crystal & space group & method & remark & calculated reach of empty surface states into the gap [eV] & calculated reach of filled surface states into the gap [eV] & calculated part of the gap that surface states fill [eV] \\
\hline
Tl$_{4}$In$_{3}$AlS$_{8}$ & P6$_{3}$/mmc & a search for surface states (r2SCAN+rVV10) & a narrow gap among heavy atoms, without spin-orbit coupling & 0.00 & 0.00 & 0.00 \\
orthorhombic zirconium molybdate & - & a search for surface states (r2SCAN) & may differ on a face or cut of like energy; a learned potential puts a cut that couldn't be used 0.09 J/m² lower & 0.01 & 1.10 & 1.11 \\
Zn$_{2}$SnSiN$_{4}$ & Pmn2$_{1}$ & a search for surface states (r2SCAN) & - & 0.00 & 0.13 & 0.13 \\
Cd$_{3}$TeSe$_{2}$ & Fdd2 & a search for surface states (r2SCAN+rVV10) & may differ on a face or cut of like energy & 0.00 & 0.00 & 0.00 \\